Simulation summary

scandium hafnium nitride (Sc4HfN5) (Immm, No. 71) by PBEsol -> elastic-constant Debye temperature T_D 774.4 K
intermetallic BaMnAlIn2 (P4/mmm, No. 123) by HSE06 -> elastic-constant Debye temperature T_D 295.0 K
In5N2PAs2 (Imm2, No. 44) by SevenNet-0 (machine-learned potential) -> elastic-constant Debye temperature T_D 220.7 K
vanadium ruthenium germanide (VRu4Ge3) (I4/mmm, No. 139) by PBEsol -> elastic-constant Debye temperature T_D 423.2 K
beryllium thallium chloride (BeTlCl3) (C2/m, No. 12) by PBEsol -> elastic-constant Debye temperature T_D 135.7 K
La3Mo2WN6 (C2/m) by HSE06 -> elastic-constant Debye temperature T_D 518.2 K
intermetallic Nb4NiPt (P4mm, No. 99) by MACE-MPA-0 (machine-learned potential) -> elastic-constant Debye temperature T_D 341.8 K
Rb4GaI5 (I4) by PBEsol -> elastic-constant Debye temperature T_D 110.5 K
Ga5NP4 (I-4, No. 82) by MACE-MPA-0+D3(BJ) (machine-learned potential) -> elastic-constant Debye temperature T_D 390.1 K
YbNi2As2 (Fmmm) by PBEsol (remark: doubtful: it relaxed to a cell whose proportions differ from the given one's by over 8%) -> elastic-constant Debye temperature T_D 301.4 K
intermetallic HfZrPtAu (P4mm, No. 99) by r2SCAN -> elastic-constant Debye temperature T_D 261.4 K
NaLiPbGeCl6 (R3, No. 146) by PET-OMAD-S (machine-learned potential) -> elastic-constant Debye temperature T_D 152.9 K
ordered Ta0.5Nb0.5As (Pc, No. 7) by PET-MAD-S 1.6 (machine-learned potential) -> elastic-constant Debye temperature T_D 383.8 K
niobium tungsten cobalt germanide (NbW3Co4Ge4) (Pm, No. 6) by SevenNet-0 (machine-learned potential) -> elastic-constant Debye temperature T_D 244.4 K
sodium mercury tin selenide (Na2HgSnSe4) (I-4, No. 82) by PBEsol -> elastic-constant Debye temperature T_D 121.4 K
intermetallic Hf2WGa3 (R-3m, No. 166) by HSE06 -> elastic-constant Debye temperature T_D 359.2 K